Calculated properties

BaGeB2S6 in P1, at 600 K
functional: r2SCAN
frequency ω at which the normalized cumulative κL reaches 50%: 40 cm^-1
frequency ω at which the normalized cumulative κL reaches 90%: 170 cm^-1

Ti3Ni4Bi4 in I-42m, No. 121, 300 K
functional: r2SCAN
frequency ω at which the normalized cumulative κL reaches 50%: 44 cm^-1
frequency ω at which the normalized cumulative κL reaches 90%: 87 cm^-1

Ho(SeO3)Cl in Pnma, No. 62, 600 K
functional: r2SCAN
frequency ω at which the normalized cumulative κL reaches 50%: 44 cm^-1
frequency ω at which the normalized cumulative κL reaches 90%: 174 cm^-1

Co2FeS4 in Fd-3m, at 300 K
functional: r2SCAN
frequency ω at which the normalized cumulative κL reaches 50%: 76 cm^-1
frequency ω at which the normalized cumulative κL reaches 90%: 195 cm^-1

BaPdRhO6 in P312, No. 149, 300 K
functional: r2SCAN
frequency ω at which the normalized cumulative κL reaches 50%: 70 cm^-1
frequency ω at which the normalized cumulative κL reaches 90%: 258 cm^-1

Tl3Sc3PaS8 in R-3m, No. 166, 600 K
functional: r2SCAN+rVV10
frequency ω at which the normalized cumulative κL reaches 50%: 68 cm^-1
frequency ω at which the normalized cumulative κL reaches 90%: 249 cm^-1

Cs2UO2Se2 in C2/m, No. 12, 300 K
functional: r2SCAN+rVV10
frequency ω at which the normalized cumulative κL reaches 50%: 35 cm^-1
frequency ω at which the normalized cumulative κL reaches 90%: 153 cm^-1

Cs2Cr2USe6 in C2/m, No. 12, 300 K
functional: r2SCAN+rVV10
frequency ω at which the normalized cumulative κL reaches 50%: 30 cm^-1
frequency ω at which the normalized cumulative κL reaches 90%: 102 cm^-1

Cu(HSeO3)2 (copper hydrogen selenite) in P2_1/c, No. 14, 300 K
functional: r2SCAN+rVV10
frequency ω at which the normalized cumulative κL reaches 50%: 43 cm^-1
frequency ω at which the normalized cumulative κL reaches 90%: 208 cm^-1

SrSiF in R-3m, No. 166, 600 K
functional: r2SCAN
frequency ω at which the normalized cumulative κL reaches 50%: 62 cm^-1
frequency ω at which the normalized cumulative κL reaches 90%: 176 cm^-1

SrAl2Si2O8 (strontium aluminosilicate) in C2/c, No. 15, 600 K
functional: r2SCAN
frequency ω at which the normalized cumulative κL reaches 50%: 150 cm^-1
frequency ω at which the normalized cumulative κL reaches 90%: 586 cm^-1

Ba4SiAs4 in P-43n, No. 218, 300 K
functional: r2SCAN+rVV10
frequency ω at which the normalized cumulative κL reaches 50%: 23 cm^-1
frequency ω at which the normalized cumulative κL reaches 90%: 48 cm^-1

stannite-type CZGeS, 600 K
functional: r2SCAN
frequency ω at which the normalized cumulative κL reaches 50%: 43 cm^-1
frequency ω at which the normalized cumulative κL reaches 90%: 76 cm^-1

Ba3Ti2O7 in Fmm2, at 300 K
functional: r2SCAN
frequency ω at which the normalized cumulative κL reaches 50%: 55 cm^-1
frequency ω at which the normalized cumulative κL reaches 90%: 242 cm^-1

TlSbTe2 (thallium antimony ditelluride) in R-3m, No. 166, 300 K
functional: r2SCAN+rVV10
frequency ω at which the normalized cumulative κL reaches 50%: 29 cm^-1
frequency ω at which the normalized cumulative κL reaches 90%: 100 cm^-1

CuAu-ordered GaAs0.5P0.5, 300 K
functional: r2SCAN
frequency ω at which the normalized cumulative κL reaches 50%: 56 cm^-1
frequency ω at which the normalized cumulative κL reaches 90%: 114 cm^-1